Calculated properties

We ran optB88-vdW//rev-vdW-DF2 on the reaction 1/4 [CuCl]4(g) + SiH(CH3)3(g) → Cu(s) + SiCl(CH3)3(g) + 1/2 H2(g) (remark: this method missed its lab check, putting depositions too far uphill) and found that its electronic contribution to the reaction energy is -1.12 eV, its free energy change of the reaction at 200 °C, 1 bar of each gas is -1.16 eV, its free energy change of the reaction at 300 °C, 1 bar of each gas is -1.17 eV and its free energy change of the reaction at 400 °C, 1 bar of each gas is -1.18 eV.